Calculated properties

ZrMnP in Pnma, (001) surface, ending in Mn over P by DFT-r2SCAN -> isotropic surface stress f (tensile positive) 0.7 N/m
KAgO in I4/mmm, vacancy on the O sublattice by r2SCAN with HSE06 band edges (remark: further charges may be stable) -> ZPL (e⁻ capture at q = +1) 2.23 eV, lattice relaxation energy for electron capture by the +1 charge state 0.33 eV, mean phonon energy ħω for electron capture at q = +1 37 meV, lower bound to the Huang-Rhys S factor for electron capture at a centre in charge state +1 8.8, classical ΔEb for nonradiative electron capture at charge +1 2.74 eV, peak emission energy Eem for electron capture at charge +1 (if radiative) 1.90 eV
YF₃, Feᵢ diffusion, orthorhombic, q = +3, unpaired electrons: 5 by DFT-r2SCAN (remark: this method missed its lab check) -> migration energy Em parallel to [0 1 0] 1.73 eV
C8H10BaN2O7 in C2/c, (110) surface, ending in H over BaHO by r2SCAN+rVV10 -> offset of occupied surface levels above the VB edge 0.53 eV, isotropic surface stress f (tensile positive) 0.1 N/m
MnV₄Se₈ (1 0 0) surface in F4̄3m, 2 Se termination above 2 Se and 2 V, from the bulk band edges by DFT-HSE06 -> valence band maximum below the vacuum level 5.9 eV
SrLaGaS₄ (0 0 1) surface in P2₁/m, Sr termination above S, from the bulk band edges by r2SCAN+rVV10 -> E_vac − E_CBM 1.9 eV
Ti₂O(PO₄)₂ in P1̄, substitutional F impurity at the O site, Wyckoff 2i, x = 0.25, y = 1.0, z = 0.11, growth conditions giving the defect its lowest formation energy by r2SCAN with HSE06 band edges (remark: further charges may be stable) -> charge-state +1 formation energy (EF at the VB maximum) -2.87 eV, charge-state 0 formation energy (EF at the VB maximum) 0.61 eV
LiSr2(CN2)Br3 in Fd-3m, interstitial Br, in the growth that favours it most by r2SCAN with HSE06 band edges -> charge-state +1 formation energy (EF at the VB maximum) 3.06 eV, charge-state 0 formation energy (EF at the VB maximum) 4.28 eV, charge-state -1 formation energy (EF at the VB maximum) 5.50 eV
La₅O₂NS₄ in C2/m, substitutional F impurity at the O site, 4i Wyckoff site with reduced coordinates (0.5, 0, 0.09) by DFT-HSE06 (remark: further charges may be stable) -> (0/+) defect level above the top of the valence band 2.23 eV, (0/+) defect level below the bottom of the conduction band 0.04 eV
Ca3Si8P14 in P21/c, (010) surface, ending in Ca over P, from the bulk band edges by DFT-HSE06 -> E_vac − E_CBM 2.7 eV
Ba₂ZnO₃ (0 1 0) surface in C2/c, 2 Ba termination above 2 O, from the bulk band edges by DFT-HSE06 -> E_vac − E_CBM -0.9 eV
Zr6NiAl2 in P-62m, (10-10) surface, ending in Zr over Al by DFT-r2SCAN -> E_vac − EF 3.9 eV
ZnSnGe2Cl8 in P-1 by DFT-HSE06 -> calculated bandgap in the monolayer limit 4.03 eV
β-Ga₂Se₃, Ga interstitial by r2SCAN with HSE06 band edges -> number of unpaired electrons (q = +3) 0.00, number of unpaired electrons (q = +1) 0.00, number of unpaired electrons (q = 0) 1, number of unpaired electrons (q = -1) 0.00
zircon-type HoPO₄ (1 1 0) surface, 2 O termination above HoP by DFT-r2SCAN (remark: 4f levels left out) -> offset of occupied surface levels above the VB edge 0.49 eV, empty surface state depth below EC 0.84 eV, isotropic surface stress f (tensile positive) 2.1 N/m
Sr₃Pt₂In₂ in Pbcm, neutral vacancy on the Pt sublattice, Pt-rich growth conditions by DFT-r2SCAN -> energy of formation with atoms fixed at their unrelaxed positions 2.23 eV, net magnetic moment change Δμ 0.0 μ_B
GeSi₃ in P4̄m2, neutral vacancy on the Si sublattice, 2g (0, 0.5, 0.25), silicon-rich growth by DFT-r2SCAN -> E_f 3.7 eV
Sc₅Se₆ in C2/m by DFT-r2SCAN -> dNN(Sc–Se) 2.69 Å
AgPtGaO₄ (0 0 1) surface in Imma, half a plane of Ga termination above 2 O, from the bulk band edges by DFT-HSE06 -> valence band maximum below the vacuum level 5.3 eV
LaIr₂Ge₂ (0 0 1) surface in P4/nmm, half a plane of La termination above Ir and, on the other side, half a plane of La termination above Ge by DFT-r2SCAN -> mean specific surface energy 1.56 J m-2, isotropic part of the mean tensile surface stress 1.5 N/m
La3SnO6 in R-3, (10-11) surface, ending in half a plane of Sn over O by DFT-r2SCAN -> surface energy per unit area 0.8 J m-2
ZnIn2SnO6 in R3, (11-20) surface, ending in O over O, O and ZnIn2Sn, from the bulk band edges by DFT-HSE06 -> valence band maximum below the vacuum level 8.6 eV
C in Fd3̄m, Pt on a lattice site by r2SCAN with HSE06 band edges -> (2-/-) defect level above the top of the valence band 5.09 eV, (2-/-) defect level below the bottom of the conduction band 0.22 eV
thiospinel NiCo₂S₄ (1 0 0) surface, half a plane of Ni termination above 2 S by DFT-r2SCAN -> mean specific surface energy 0.92 J m-2, isotropic part of the mean tensile surface stress 0.1 N/m
wolframite-type ScTaO₄ in P2/c, Ta interstitial by r2SCAN with HSE06 band edges -> (4+/5+) defect level above the top of the valence band 3.36 eV, (4+/5+) defect level below the bottom of the conduction band 2.44 eV, (3+/4+) defect level above the top of the valence band 3.38 eV, (3+/4+) defect level below the bottom of the conduction band 2.43 eV, (2+/3+) defect level above the top of the valence band 3.84 eV, (2+/3+) defect level below the bottom of the conduction band 1.97 eV
Cu₂TeBr₈ in C2/m by r2SCAN+rVV10 -> mean atomic volume 31 A^3/atom
ZB GaAs, vacancy-Se pair (V_Ga–Se_As) by DFT-HSE06 (remark: v_Ga can rearrange into a lower defect) -> pair binding energy (positive means attraction) for Se_As• + V_Ga′ -> (Se_As–V_Ga)× 0.96 eV, pair binding energy (positive means attraction) for Se_As• + V_Ga′′ -> (Se_As–V_Ga)′ 1.16 eV, pair binding energy (positive means attraction) for Se_As• + V_Ga′′′ -> (Se_As–V_Ga)′′ 1.39 eV
α-PbO2 in Pbcn, interstitial H, in equilibrium with the phases into which the crystal would decompose by r2SCAN with HSE06 band edges (remark: further charges may be stable; Its formation energy is below zero at every Fermi level, so either the crystal takes up this defect in bulk, or a competing phase that would limit it isn't listed) -> charge-state +1 formation energy (EF at the VB maximum) -1.86 eV
Sr2CaMg in P4mm, (101) surface, ending in half a plane of Ca over Sr by DFT-r2SCAN -> E_vac − EF 2.7 eV
anatase TiO₂, N-F pair (N_O–F_O) by DFT-HSE06 -> metastable (+/2+) defect level above the top of the valence band 1.71 eV, metastable (+/2+) defect level below the bottom of the conduction band 1.94 eV, metastable (0/+) defect level above the top of the valence band 1.71 eV, metastable (0/+) defect level below the bottom of the conduction band 1.94 eV
kappa-Al₂O₃, substitutional Co impurity at the Al site, crystallographic site 4a located at 0.18, 0.66, 0.01 by r2SCAN with HSE06 band edges -> number of unpaired electrons (q = +1) 1, number of unpaired electrons (q = 0) 0.00, number of unpaired electrons (q = -1) 3, number of unpaired electrons (q = -2) 2
Bi(HSeO₃)(SeO₃) in Cc, H interstitial by r2SCAN+rVV10 with HSE06 band edges -> zero-phonon line for hole capture in charge state -1 2.62 eV, E_rel (h⁺ capture at q = -1) 0.99 eV, mean energy of the phonons coupled to hole capture by a centre of charge -1 68 meV, ΔEb (classical, nonradiative hole capture, q = -1) 0.67 eV, emission peak energy for radiative hole capture in charge state -1 1.63 eV, emission FWHM at 300 K for hole capture in charge state -1 0.66 eV